{"formula": "a-InGaZnO4 (low density, 4.75 g/cc)", "case": "Ga atom (bonded to 4 O; 3.41 Å from the defect) at an O vacancy (charge +2; the missing O was bonded to 1 In, 1 Ga and 1 Zn; nearest metals In at 2.4 Å, Zn at 2.5 Å, Ga at 3.0 Å, Ga at 3.4 Å and Zn at 3.8 Å)", "xc": "LAK on r2SCAN geometries", "remark": "such values missed their lab check; a learned potential made the glass; includes a lasting rearrangement of the glass", "quadrupole coupling C_Q of ⁷¹Ga [MHz]": 27.8}
{"formula": "amorphous Ga2O3 (a-Ga2O3)", "case": "Ga atom (bonded to 4 O; to 5 O without the defect; 2.78 Å from the defect) at interstitial H (charge -1; as a hydroxyl; nearest metals Ga at 2.6 Å, Ga at 2.6 Å, Ga at 2.8 Å, Ga at 2.9 Å and Ga at 3.1 Å)", "xc": "LAK on r2SCAN geometries", "remark": "such values missed their lab check; a learned potential made the glass; metals trap two of the electrons, and in HSE06 such forms are almost never as stable as charge +1; includes a lasting rearrangement of the glass", "quadrupole coupling C_Q of ⁷¹Ga [MHz]": 26.1}